[RPBE] Al diffusion along the Σ = 5 symmetrical [001] tilt boundary on the (310) plane in body-centred cubic Mo (remark: the same calculation in r2SCAN missed its lab check): Al interstitial/interstitialcy migration energy, [001] direction = 0.97 eV, Al interstitial/interstitialcy migration energy, [1-30] direction = 0.97 eV